Compound, Space group, Case, Functional, Remark, Result
ordered In0.5Ga0.5Te, R-3m, -, MS1, -, density of states within about 0.2 eV of the Fermi level 0.410 states/eV per atom; mean Fermi velocity 9.318 10⁵ m/s
strontium titanium ruthenium oxide Sr2TiRuO6, I4/m, pressurized to 5 GPa, TM, -, density of states within about 0.2 eV of the Fermi level 0.219 states/eV per atom; spin polarisation near the Fermi level -94.96 %; largest spin moment on one atom 1.366 μB
Ag-Rh-Pt-Al compound AgRhPt2Al4, P4mm, -, HSE06 hybrid DFT, -, density of states within about 0.2 eV of the Fermi level 0.271 states/eV per atom
lanthanum aluminum silicide LaAl2Si2, P-3m1, "+3% biaxial strain parallel to (0001), zero out-of-plane strain", PBEsol+D3, -, "density of states within about 0.2 eV of the Fermi level 0.384 states/eV per atom; energy relative to the unstrained cell 19.30 meV/atom; mean in-plane stress, positive in tension 4.620 GPa"
yttrium cobalt ruthenium phosphide Y2CoRu3P4, C222, "biaxial ε∥ = +1%, (001) plane", GGA-PBEsol, -, "density of states within about 0.2 eV of the Fermi level 0.524 states/eV per atom; energy relative to the unstrained cell 3.359 meV/atom; mean in-plane stress, positive in tension 3.583 GPa"
Ag-La-Pt-Ga compound Ag2LaPtGa, I4mm, keeping the Mg2LaPtGa lattice, AM05, -, density of states within about 0.2 eV of the Fermi level 0.422 states/eV per atom
V-Ag compound VAg2, P6/mmm, -, PBEsol+SOC, not the ground state; doubtful, density of states within about 0.2 eV of the Fermi level 0.675 states/eV per atom
Au-Al compound Au2Al, P-62m, -, r2SCAN meta-GGA, -, density of states within about 0.2 eV of the Fermi level 0.320 states/eV per atom